First-principles data

[HSE06 on r²SCAN geometries] amorphous InGaZnO4, Zn atom (neighbours O at 1.87 and 1.95 Å; H at 1.96 Å; nearest metal Ga at 2.54 Å; 1.85 Å from the defect) at an O vacancy holding one H (charge 0; as H on metal; the missing O was bonded to 1 Ga and 2 Zn; nearest metals Zn at 1.9 Å, Ga at 1.9 Å, Zn at 2.2 Å, Ga at 2.8 Å and Zn at 2.9 Å) (remark: a learned potential made the glass; the structure isn't a minimum in HSE06; this form is never the stable one in HSE06): s-orbital spin population in the atom's PAW sphere = 0.073 electrons, p-orbital spin population in the atom's PAW sphere = 0.071 electrons, d-orbital spin population in the atom's PAW sphere = 0.011 electrons
[HSE06 on r²SCAN geometries] amorphous In-Ga-Zn-O (In:Ga:Zn = 1:2:1), Ga atom (neighbours O at 1.80, 1.88, 1.88 and 1.89 Å; nearest metal Ga at 2.90 Å; 2.35 Å from the defect) at an O vacancy holding two H (charge +1; as H2; the missing O was bonded to 2 In, 1 Ga and 1 Zn; nearest metals Zn at 2.3 Å, In at 2.3 Å, In at 2.5 Å, Ga at 2.5 Å and In at 3.3 Å) (remark: a learned potential made the glass; this form is never the stable one in HSE06): s-orbital spin population in the atom's PAW sphere = 0.003 electrons, p-orbital spin population in the atom's PAW sphere = 0.004 electrons, d-orbital spin population in the atom's PAW sphere = 0.004 electrons